Computed values

amorphous Si₃N₄ film surface with NH₂ and NH site densities of 4.3 and 4.3 nm⁻², respectively, reaction Mo(CO)6 → Mo(CO)5* + CO at a full inhibitor layer of HCOOH (bound by HCOOH + NH2* → CHO2* + NH3; 4.3 per nm²), 1.16 nm² surface unit cell by r2SCAN+rVV10 (remark: an unconfirmed saddle; one patch of a glass that a learned potential made; the slab has a lower form) → Bader charge of the reacting N atom at the transition state -1.97 e, Bader charge of the reacting Mo atom at the transition state 1.43 e, Bader charge of the reacting C atom at the transition state 1.13 e